Computed values

| Compound | System | Functional | Bond length from Ti to ammonia [Å] | Shortest bond length from Ti to hydroxide [Å] | Longest bond length from Ti to hydroxide [Å] |
|---|---|---|---|---|---|
| aqueous [Ti(NH3)(OH)4] | trigonal bipyramidal, singlet | B3LYP-D4/C-PCM with no outer waters | 2.284 | 1.842 | 1.869 |